Computed values

We ran r2SCAN+rVV10 on a surface O atom (bonded to H and Hf, and to Al of the adsorbate; accepting an H bond from O; level with the adsorbate-free surface's top heavy atom) beside intact adsorbed AlMe3 on surface-hydroxylated m-HfO2(-111) (2.3 OH_t and 2.3 OH_br per nm²) (coverage 0.76 per nm²) and found that its bond length d(O-H) is 0.96 Å, its bond length d(O-Hf) is 2.13 Å, its O–Al(ads) bond length is 1.89 Å and its H···A distance as acceptor A in O–H···A is 2.18 Å.
When an O atom (in a molecule with no bond to the surface; bonded to H and C; accepting an H bond from O, donating an H bond to O) of intact adsorbed BuOH on amorphous SiO2 with a surface OH density of 4.1 nm⁻² (coverage 0.69 per nm²) is calculated with r2SCAN+rVV10 (remark: one small patch, and a learned potential made the glass; the surface is metastable, as it has a lower form), the bond length d(O-H) is 0.97 Å, the bond length d(O-C) is 1.44 Å, the H···A distance as acceptor A in O–H···A is 1.59 Å, the H-to-acceptor separation in the H bond donated to oxygen is 1.86 Å and the height h above the top non-H atom of the adsorbate-free slab is -0.6 Å.
We ran r2SCAN+rVV10 on an O atom (in a molecule with no bond to the surface; bonded to H and C; accepting an H bond from O, donating an H bond to O) of intact adsorbed hexafluoroacetylacetone (enol) on α-Al2O3 (0001) (hydroxylated, bridging OH: 15.3 nm⁻²) (coverage 0.73 per nm²) (remark: at best metastable, as a reacted form is lower) and found that its bond length d(O-H) is 1.01 Å, its bond length d(O-C) is 1.31 Å, its H···A distance as acceptor A in O–H···A is 2.24 Å, its H-to-acceptor separation in the H bond donated to oxygen is 1.65 Å and its height h above the top non-H atom of the adsorbate-free slab is 2.8 Å.
We ran r2SCAN+rVV10 on a surface O atom (bonded to H and Zr; accepting an H bond from O; 0.8 Å above the adsorbate-free surface's top heavy atom) beside intact adsorbed iPrOH on hydroxylated monoclinic ZrO2(-111), with 4.5 bridging OH per nm² (coverage 0.75 per nm²) (remark: a bond of the surface opens) and found that its bond length d(O-H) is 0.96 Å, its bond length d(O-Zr) is 2.13 Å and its H···A distance as acceptor A in O–H···A is 1.46 Å.
We ran r2SCAN+rVV10 on an O atom (bonded to H and O, and to Ta of the surface) of intact adsorbed H2O2 on adsorbate-free cubic-phase TaN(100) with structural distortion (coverage 0.65 per nm²) (remark: the thin slab distorts; the surface is metastable, as it has a lower form; at best metastable, as a reacted form is lower) and found that its bond length d(O-H) is 0.97 Å, its O–O bond length is 1.46 Å, its bond length between adsorbate O and surface Ta is 2.26 Å and its height h above the top non-H atom of the adsorbate-free slab is 1.6 Å.
We ran r2SCAN+rVV10 on an O atom (bonded to H and C, and to Ga of the surface; donating an H bond to O) of intact adsorbed EtOH on amorphous InGaZnO4 with a surface OH density of 6.9 nm⁻² (coverage 0.86 per nm²) (remark: one small patch, and a learned potential made the glass; the surface is metastable, as it has a lower form) and found that its bond length d(O-H) is 1.00 Å, its bond length d(O-C) is 1.44 Å, its bond length between adsorbate O and surface Ga is 2.19 Å, its H-to-acceptor separation in the H bond donated to oxygen is 1.64 Å and its height h above the top non-H atom of the adsorbate-free slab is -1.1 Å.